{"compound": "vacancy-compensated Mg-doped HfO2 (monoclinic, P21/c) with 3.12% Mg on cation sites and 1.56% vacancies on O sites", "system": "in-plane lattice fixed to the polar phase's (111) plane at +2% biaxial strain, most stable orientation of this phase, one Hf31MgO63 special quasirandom structure", "method": "r²SCAN+rVV10", "remark": "not checked against measurements", "energy relative to the polar Pca21 film [meV per formula unit]": -13.6}
{"compound": "HfO2 in the monoclinic P21/c phase", "system": "film constrained in plane to the (011) net of the polar phase, biaxially strained by -1%, in its own energetically favored orientation", "method": "DFT-LDA", "remark": "not checked against measurements", "energy relative to the polar Pca21 film [meV per formula unit]": 17.6}
{"compound": "aluminum-doped tetragonal HfO2 (space group P42/nmc) with Al on 6.25% of its cation sites and compensating vacancies on 1.56% of its O sites", "system": "in-plane lattice fixed to the polar phase's (001) plane at -2% biaxial strain, most stable orientation of this phase, one Hf30Al2O63 special quasirandom structure", "method": "DFT-LDA", "remark": "the same calculation in r2SCAN+rVV10 missed its lab check; the tetragonal cell is distorted, and is tetragonal only on average", "energy relative to the polar Pca21 film [meV per formula unit]": 12.2}
{"compound": "tetragonal (P42/nmc) Hf0.5Zr0.5O2 with La on 6.25% of the cation sites and compensating vacancies on 1.56% of the O sites", "system": "clamped to the polar phase's (111) plane at -1% biaxial strain, in its own lowest orientation, one quasi-random Hf15Zr15La2O63 cell", "method": "r²SCAN+rVV10", "remark": "this method missed its lab check; the tetragonal cell is distorted, and is tetragonal only on average", "energy relative to the polar Pca21 film [meV per formula unit]": 8.7}
{"compound": "vacancy-compensated Ba-doped ZrO2 (monoclinic, P21/c) with 3.12% Ba on cation sites and 1.56% vacancies on O sites", "system": "in-plane lattice fixed to the polar phase's (001) plane at +2% biaxial strain, most stable orientation of this phase, one Zr31BaO63 special quasirandom structure", "method": "DFT-LDA", "remark": "not checked against measurements", "energy relative to the polar Pca21 film [meV per formula unit]": -49.7}
{"compound": "polar orthorhombic (Pca21) Hf0.5Zr0.5O2 with Sc on 6.25% of the cation sites and compensating vacancies on 1.56% of the O sites", "system": "clamped to the polar phase's (111) plane at +3% biaxial strain, in its own lowest orientation, one quasi-random Hf15Zr15Sc2O63 cell", "method": "r2SCAN meta-GGA", "remark": "not checked against measurements", "energy relative to the polar Pca21 film [meV per formula unit]": 0.0}
{"compound": "Hf0.5Zr0.5O2 in the antipolar Pbca structure with a cation-site Ce doping level of 6.25%", "system": "in-plane lattice fixed to the polar phase's (111) plane at +1% biaxial strain, most stable orientation of this phase, one Hf15Zr15Ce2O64 special quasirandom structure", "method": "r²SCAN+rVV10", "remark": "not checked against measurements", "energy relative to the polar Pca21 film [meV per formula unit]": -10.0}
{"compound": "polar orthorhombic (Pca21) ZrO2", "system": "film constrained in plane to the (111) net of the polar phase, biaxially strained by +1%, in its own energetically favored orientation", "method": "DFT (PBEsol)", "remark": "not checked against measurements", "energy relative to the polar Pca21 film [meV per formula unit]": 0.0}
{"compound": "ZrO2 in the antipolar Pbca structure with a cation-site Ti doping level of 6.25%", "system": "in-plane lattice fixed to the polar phase's (111) plane at -3% biaxial strain, most stable orientation of this phase, one Zr30Ti2O64 special quasirandom structure", "method": "r²SCAN+rVV10", "remark": "not checked against measurements", "energy relative to the polar Pca21 film [meV per formula unit]": -25.5}
{"compound": "yttrium-doped tetragonal ZrO2 (space group P42/nmc) with Y on 6.25% of its cation sites and compensating vacancies on 1.56% of its O sites", "system": "in-plane lattice fixed to the polar phase's (111) plane at +2% biaxial strain, most stable orientation of this phase, one Zr30Y2O63 special quasirandom structure", "method": "r2SCAN meta-GGA", "remark": "the same calculation in r2SCAN+rVV10 missed its lab check; the tetragonal cell is distorted, and is tetragonal only on average", "energy relative to the polar Pca21 film [meV per formula unit]": -7.2}
{"compound": "polar orthorhombic (Pca21) HfO2 with Ca on 3.12% of the cation sites and compensating vacancies on 1.56% of the O sites", "system": "in-plane lattice fixed to the polar phase's (001) plane at -1% biaxial strain, most stable orientation of this phase, one Hf31CaO63 special quasirandom structure", "method": "DFT (PBEsol)", "remark": "not checked against measurements", "energy relative to the polar Pca21 film [meV per formula unit]": 0.0}
{"compound": "calcium-doped tetragonal Hf0.5Zr0.5O2 (space group P42/nmc) with Ca on 3.12% of its cation sites and compensating vacancies on 1.56% of its O sites", "system": "in-plane lattice fixed to the polar phase's (001) plane at -1% biaxial strain, most stable orientation of this phase, one Zr16Hf15CaO63 special quasirandom structure", "method": "HSE06 on r²SCAN+rVV10 geometries", "remark": "the same calculation in r2SCAN+rVV10 missed its lab check", "energy relative to the polar Pca21 film [meV per formula unit]": 37.5}